crystal	symmetry	case	method	remark	surface energy per unit area [J/m^2]	observed
monoclinic Zr₂N₂O (100)	C2/m, No. 12	film thickness 9.5 Å	MACE-MPA-0+D3(BJ) (machine-learned potential)	-	1.6	-
orthorhombic UB₂C (001)	Pmma, No. 51	film thickness 8.1 Å	PBEsol	-	3.4	-
orthorhombic SnZr₂ (100)	Pnma, No. 62	film thickness 8.9 Å	MACE-MPA-0 (machine-learned potential)	-	1.4	-
B2PSb	R3m	(11-20) surface, 8.6 Å film	TM	doubtful: it includes the strain energy of another functional's geometry	1.2	-
cubic ZnRhScMg (110)	F4̄3m, No. 216	film thickness 4.5 Å	PBEsol	-	1.2	-
orthorhombic Au₃YCa₂ (010)	Cmmm, No. 65	film thickness 7.6 Å	HSE06	doubtful: it includes the strain energy of another functional's geometry	0.6	-
PuRh3	Pm-3m	(111) surface, 9.1 Å film	HSE06	doubtful: it includes the strain energy of another functional's geometry	1.3	-
RuIn3	P42/mnm	(100) surface, 17.5 Å film	vdW-DF3-opt2	doubtful: it includes the strain energy of another functional's geometry	1.5	-
hcp Sn	P63/mmc	(10-11) surface, 10.2 Å film	MS-PBEl	doubtful: it includes the strain energy of another functional's geometry	0.4	Sn (phase not stated): mean surface energy 0.685 J/m² (at high temperature, zero creep)
trigonal AlIrBaO₆ (112̄0)	P312, No. 149	film thickness 7.6 Å	MACE-MPA-0+D3(BJ) (machine-learned potential)	-	0.9	-
rhombohedral Zn₂CuBa (112̄0)	R3̄m, No. 166	film thickness 4.3 Å	SOGGA	doubtful: it includes the strain energy of another functional's geometry	0.9	-
hexagonal MoVSi (101̄0)	P6̄2m, No. 189	film thickness 11.5 Å	PET-OMat-S (machine-learned potential)	-	2.4	-
orthorhombic Nb₅Ti (100)	Cmmm, No. 65	film thickness 6.9 Å	r2SCAN+SOC	doubtful: it includes the strain energy of another functional's geometry	2.2	-
monoclinic MoGe₂O₆ (001)	C2/c, No. 15	film thickness 10.6 Å	PBEsol	-	0.4	-
Nb2VC2	C2/m	(001) surface, 11.0 Å film	optB88-vdW	doubtful: it includes the strain energy of another functional's geometry	2.8	-
tetragonal AlMoHf₆ (100)	I4/mmm, No. 139	film thickness 9.0 Å	PBEsol	-	1.9	-